When adsorbed BH$_2$ on Mo(321) is calculated with rev-vdW-DF2, the minimum bond length from adsorbed-species boron to surface molybdenum is 2.28 angstrom, the minimum bond length from adsorbed-species hydrogen to surface molybdenum is 1.93 angstrom and the longest B–H bond in the adsorbed species is 1.30 angstrom.